amorphous SiO2 with 4.1 OH per nm², loss peak (mostly the O-H stretch of hydrogen-bonded OH bonded to Si; the higher in wavenumber of 2 such) in the infrared difference spectrum (after less before, reacting groups only, field normal to the surface, 20 cm-1 line width) of the step O-H* + O-SiMe2(NMe2)* → (O)2SiMe2* + HNMe2 (earlier: SiMe2(NMe2)2 binds at O-H and loses NMe2 as HNMe2), 1.5 nm² cell
functional: r²SCAN+rVV10
remark: not checked against measurements; one small patch, and a learned potential made the glass; the product may have lower forms
IR band strength lost per cell, taken as that of one line with the same peak amplitude: 30 km/mol